{"compound": "tetragonal Cd2SnGeP4", "space_group": "#82", "method": "r²SCAN", "vibrational Helmholtz free energy at 50 K [meV atom⁻¹]": 38, "vibrational Helmholtz free energy at 100 K [meV atom⁻¹]": 34, "vibrational Helmholtz free energy at 200 K [meV atom⁻¹]": 16, "vibrational Helmholtz free energy at 298 K [meV atom⁻¹]": -11, "vibrational Helmholtz free energy at 600 K [meV atom⁻¹]": -138, "vibrational Helmholtz free energy at 1000 K [meV atom⁻¹]": -364}